Simulation summary

Within WC, the (100) surface of FeCoB2 (Pmn21) (6.0 Å film) is found to have a density of states within about 0.2 eV of the Fermi level of 0.655 states/eV per atom, a spin polarisation near the Fermi level of -44.78 % and a largest spin moment on one atom of 2.121 μB.
Within r²SCAN, the (100) surface of PtCuAl4 (I422) (12.3 Å film) is found to have a density of states within about 0.2 eV of the Fermi level of 0.388 states/eV per atom.
MoW(110) (Cmme) (6.4 Å thin film) was studied in DFT-LDA, where its density of states within about 0.2 eV of the Fermi level equals 1.016 states/eV per atom.
Within DFT-LDA, a film with its surfaces parallel to the (001) planes of Si (t ≈ 10 Å, outermost Si atoms replaced with Pb) (remark: doubtful) is found to have a density of states within about 0.2 eV of the Fermi level of 0.332 states/eV per atom.
A film with its surfaces parallel to the (001) planes of AuCu$_{5}$ (~13 Å thick ({111} of the parent cubic lattice), outermost Cu replaced by Mg) was studied in r²SCAN, where its density of states within about 0.2 eV of the Fermi level equals 0.343 states/eV per atom.
Within GGA-PBE, a sheet of 1T-TaS2 (P-3m1) (1 layer) is found to have a density of states within about 0.2 eV of the Fermi level of 0.490 states/eV per atom.
Within RPBE, a film with its surfaces parallel to the (110) planes of HfZnZr (t ≈ 9 Å, outermost Zn atoms replaced with Cd) is found to have a density of states within about 0.2 eV of the Fermi level of 0.923 states/eV per atom.
Within GGA-PBEsol, MoSi$_{4}$W(110) (Cmme) (7.8 Å thin film) is found to have a density of states within about 0.2 eV of the Fermi level of 0.418 states/eV per atom.
Within PBE+D3, BaSi$_{2}$(11$\bar{2}$0) (P6/mmm) (4.1 Å thin film) is found to have a density of states within about 0.2 eV of the Fermi level of 0.368 states/eV per atom.
NbS$_{2}$Se$_{2}$Ta (C2/m) was studied in DFT-LDA, where its density of states within about 0.2 eV of the Fermi level equals 0.523 states/eV per atom.
Within GGA-PBE, a film with its surfaces parallel to the (100) planes of N$_{2}$ScY (~8 Å thick ({110} of the parent cubic lattice), outermost Y replaced by In) is found to have a density of states within about 0.2 eV of the Fermi level of 0.209 states/eV per atom.
Ru2GeSi (Pmn21) was studied in GGA-PBE, where its density of states within about 0.2 eV of the Fermi level equals 0.696 states/eV per atom.
Within r²SCAN, MoP$_{2}$Ti(010) (Imm2) (6.6 Å thin film) (remark: doubtful: the average over energy may be far from the value at the Fermi level itself, and can even change the other way) is found to have a density of states within about 0.2 eV of the Fermi level of 0.725 states/eV per atom.
Within revPBE, IrMoO$_{5}$(010) (Amm2) (9.8 Å thin film) is found to have a density of states within about 0.2 eV of the Fermi level of 0.313 states/eV per atom.
GaInPSb (P3m1) was studied in GGA-PBE, where its density of states within about 0.2 eV of the Fermi level equals 0.160 states/eV per atom and its mean Fermi velocity equals 3.417 10⁵ m/s.
The (001) surface of W2MoSi6 (C2/m) (13.4 Å film) was studied in WC, where its density of states within about 0.2 eV of the Fermi level equals 0.414 states/eV per atom.